formula & space group & system & theory & migration energy (Em) for three-dimensional transport [eV] \\
\hline
cubic BN & F-43m & silicon diffusing interstitially, zinc-blende, q=+2 & DFT-HSE06 & 4.44 \\